Simulation summary

With HSE12, we obtain for a neutral vacant S site (next to 1 Sn and 2 W) in a sheet of SnWMoS6 (periodic cell with 27 atoms) (remark: doubtful: the k-mesh, or the interpolation on it, may be too coarse) an ionization energy of 6.03 eV.
With DFT-PBEsol, we obtain for the Ag2AuVS4(100) surface [#121] (thickness t = 11.1 Å) an ionization energy of 5.92 eV.
Calculations on a neutral vacant S site (site 3 of 4) in a sheet of Hf2ZrS4Se2 (periodic cell with 27 atoms) with HSE12 (remark: doubtful) yield an ionization energy of 5.03 eV.
Calculations on a 2D sheet of h-BN [#194] (3L) with DFT-HSE06 yield an ionization energy of 6.59 eV.
With DFT-PBEsol, we obtain for the (010) surface of Ag2GeTe3 [Cc] (6.7 Å film) an ionization energy of 5.08 eV.
Calculations on the Sr2CuO2Br(11-20) surface [#166] (thickness t = 4.0 Å) with DFT-HSE06 yield an ionization energy of 4.30 eV.
Calculations on the (100) surface of AgCuHgSiS4 [I-4] (8.3 Å film) with DFT-r2SCAN yield an ionization energy of 5.80 eV.
With DFT-PBEsol, we obtain for a film, in (001) orientation, of Rb2HgGeSe4 (thickness ≈ 14 Å, indices referred to the ordered cell, Te substituted for the outermost Se) (remark: doubtful: the cells may differ in a second way, such as a distortion that only some of them made, so their differences needn't come from the stated change) an ionization energy of 4.51 eV.
With r²SCAN+D3(BJ)-ATM, we obtain for the InAlO3(11-20) surface [#161] (thickness t = 10.3 Å) an ionization energy of 6.85 eV.
Calculations on the CaY2As2(100) surface [#127] (thickness t = 7.8 Å) with DFT-r2SCAN yield an ionization energy of 3.40 eV.
With HISS, we obtain for the MgBiS2Br(100) surface [#12] (thickness t = 12.6 Å) an ionization energy of 6.11 eV.
With DFT-HSE06, we obtain for the MgCd3Zn2S6(10-10) surface [#157] (thickness t = 17.9 Å) an ionization energy of 6.73 eV.
Calculations on a 2D sheet of InSbS [#12] (2L) with rVV10 yield an ionization energy of 5.44 eV.
With r²SCAN+rVV10, we obtain for the Pb2Sn2SeTe3(010) surface [#12] (thickness t = 8.9 Å) an ionization energy of 4.59 eV.
Calculations on a sheet of Mo5Se8Te2 with DFT-PBEsol yield an ionization energy of 5.22 eV.
With DFT-PBEsol, we obtain for the Cd2Zn2S3Te(11-20) surface [#160] (thickness t = 6.1 Å) an ionization energy of 5.71 eV.
With r²SCAN+SOC, we obtain for the (100) surface of In2PAs [Pca21] (3.6 Å film) an ionization energy of 5.58 eV.
With DFT (LDA), we obtain for the Ca2Hf3O8(100) surface [#12] (thickness t = 15.7 Å) an ionization energy of 4.50 eV.
With DFT-HSE06, we obtain for the Pb4SnSe2Te3(010) surface [#44] (thickness t = 9.5 Å) an ionization energy of 4.68 eV.
With HSE06+D3(BJ), we obtain for a 2D sheet of ordered HfS0.2Se1.8 [#8] (2L) an ionization energy of 6.17 eV.
With DFT-PBEsol, we obtain for the Y2Cu2O5(010) surface [#12] (thickness t = 7.8 Å) an ionization energy of 4.47 eV.
Calculations on a 2D sheet of ScBr2I [#12] (1 monolayer) with r²SCAN+D3(BJ) yield an ionization energy of 7.07 eV.
Calculations on the ordered In0.2Ga0.8P(100) surface [#119] (thickness t = 3.9 Å) with DFT-r2SCAN yield an ionization energy of 5.58 eV.
Calculations on the KRhSe2(10-10) surface [#164] (thickness t = 16.5 Å) with DFT-HSE06 yield an ionization energy of 3.76 eV.
With HSE06@PBE, we obtain for the ordered GaP0.2As0.8(100) surface [#44] (thickness t = 6.0 Å) an ionization energy of 5.48 eV.
Calculations on the Ag2CuInSe4(100) surface [#121] (thickness t = 3.6 Å) with DFT-r2SCAN yield an ionization energy of 5.98 eV.
With DFT-HSE06, we obtain for the (010) surface of Na5InO4 [Pmmn] (3.8 Å film) an ionization energy of 4.26 eV.
With rVV10, we obtain for a sheet of CdAt2 [R-3m] (4 layers) an ionization energy of 5.84 eV.
With rev-vdW-DF2, we obtain for a 2D sheet of rhombohedral Bi2Te3 (2L) an ionization energy of 5.23 eV. In the lab, Bi2Te3 (R-3m) shows an ionisation energy of 5.3 eV (photoemission threshold).
Calculations on a 2D sheet of WO2Cl2 with HISS yield an ionization energy of 9.59 eV.
With DFT-HSE06, we obtain for the Cu2CdSiSe3Te(010) surface [#8] (thickness t = 8.2 Å) an ionization energy of 6.08 eV.
Calculations on the Rb3TaSe2Po2(110) surface [#42] (thickness t = 17.0 Å) with DFT-HSE06 yield an ionization energy of 5.15 eV.